Computed values

Within ωB97X-D3(BJ), gaseous MoH2Cl2⁺ (quartet, rearranged, cation of: dichlorodihydridomolybdenum) (remark: a ground state's spin is unsure) is found to have a ZPE correction of 0.459 eV, a lowest harmonic vibrational frequency of 80 1/cm and a highest vibrational frequency in the harmonic approximation of 3830 1/cm.

Ga on N's site in wurtzite GaN [P63mc] (net spin 0 μB at charge +4 and 1 μB at charge +3) was studied in DD-r²SCAN (remark: one charge is never the lowest (negative U); from an extrapolated curve; such barriers missed their lab check, and real ones can be far lower), where its classical electron capture barrier at charge +4 from the configuration coordinate diagram equals 1.22 eV.